Computed values

According to LDA, ReMo3SSe7 [P3m1] has a magnetic moment of 0.0 Bohr magnetons per atom.

According to PBEsol+U, Ca3HfMn2O9 [P-3m1] (on the lattice of Sr3HfMn2O9) has a magnetic moment of 0.0 Bohr magnetons per atom.

At the r2SCAN level, Cr5Al2CN2 [R-3m] (remark: not the ground state) shows a magnetic moment of 0.9 Bohr magnetons per atom.

At the LDA level, AlB2-type chromium diboride ((0001)-plane biaxial strain: +2%) shows a magnetic moment of 0.0 Bohr magnetons per atom.